With PBEsol, we obtain for Cl solute atom at the [001] symmetric tilt Σ5 (210) grain boundary in face-centred cubic Au (0.76 nm² per solute atom) (remark: the same calculation in r2SCAN missed its lab check) a ΔE_seg for the most stable segregation site, bulk Au substitutional reference (negative = attractive) of -0.86 eV.